Computed values

[PBEsol, at 300 K with vibrations] Pr₂BiN (P4/nmm): mean atomic volume at T = 300 K from the PBEsol functional with lattice vibrations = 26.31 Å^3/atom
[r2SCAN+rVV10] RhSb (Pnma): formation energy from the elements = -0.53 eV per atom